When Cd3ZnS4 (space group P-43m) is calculated with DFT (r2SCAN), the max. principal κL (300 K, BTE, r2SCAN) is 10.59 W/(m K). We ran DFT (r2SCAN) on scandium pyrosilicate (space group P2_1/m) and found that its max. principal κL (300 K, BTE, r2SCAN) is 5.10 W/(m K). When lead tetroxide (space group Pbam) is calculated with Boltzmann equation in r²SCAN, the ratio of coherence conductivity κc to total lattice thermal conductivity κL at 300 K (BTE with the r2SCAN functional) is 15.48 %, the κL,max/κL,min (r2SCAN, 300 K) is 2.33, the lattice thermal conductivity along the least conductive direction at 300 K (r2SCAN) is 1.28 W/(m K), the mean fractional phonon linewidth ⟨Γ/ω⟩ at T = 300 K from r²SCAN is 6.5 % and the average lattice thermal conductivity at 300 K from the Boltzmann transport equation with r2SCAN is 1.92 W/(m K). We ran r²SCAN+rVV10 on lutetium orthoaluminate perovskite and found that its V/N is 9.8 Å3/atom. When KCuS (potassium copper sulfide) (space group Pnma) is calculated with r²SCAN+rVV10, the density ρ is 2.61 g/cm3, the formation energy ΔEcp relative to the most competing phases is 24 meV per atom and the cohesive energy per atom is 3.54 eV per atom. When MoGeSi (space group P3_212) is calculated with DFT (r2SCAN), the elastic shear modulus is 140 GPa and the elastic modulus (E) is 340 GPa. When the Pd-Cu-Cd compound Pd2CuCd (space group P4/mmm) is calculated with DFT (r2SCAN), the V/N is 15.0 Å3/atom. We ran DFT (r2SCAN) on TiV5C6 (space group C2/m) and found that its V/N is 9.1 Å3/atom. When calcium magnesium nitride (space group P-3m1) (gap: G0W0) is calculated with G0W0@r²SCAN, the theoretical smallest direct gap from G₀W₀, neglecting the electron–hole interaction is 3.77 eV. When perovskite calcium hafnium oxide is calculated with QSGW, the QSGW direct band gap is 8.29 eV. We ran DFT (r2SCAN) on half-Heusler ZrCoSb (space group F-43m) and found that its density ρ is 8.09 g/cm3, its formation energy ΔEcp relative to the most competing phases is -222 meV per atom and its cohesive energy per atom is 5.09 eV per atom. When ZnAl2SnP4 (zinc aluminum tin phosphide) (space group I-42m) (temperature: 300, grain: 20, mass of: Al, mass: 114.8) is calculated with Boltzmann equation in r²SCAN, with Al's mass set to 114.8, the average lattice thermal conductivity at 300 K (BTE, r2SCAN) with the atomic mass of one element changed is 54.76 W/(m K), the r2SCAN Boltzmann-transport lattice thermal conductivity κl along the best-conducting direction at 300 K after mass substitution on one element is 56.02 W/(m K), the lowest directional κL at 300 K (r2SCAN, phonon BTE, mass of one element altered) is 52.25 W/(m K), the κ_lat anisotropy ratio (max/min) at 300 K from the r2SCAN phonon BTE with mass substitution on a single element is 1.07, the κ_lat (avg., isotopically pure, 300 K, r2SCAN-BTE, mass of one element modified) is 60.34 W/(m K) and the mean relative phonon linewidth at 300 K (BTE, r2SCAN, one element's mass changed) is 0.24 %.